We ran PW91 on TaZn2 [Cmmm, no. 65] (uniaxial [001] strain of +1.6%, laterally clamped) and found that its near-Fermi-level density of states (DOS, window half-width ≈ 0.2 eV) is 0.289 states/eV per atom.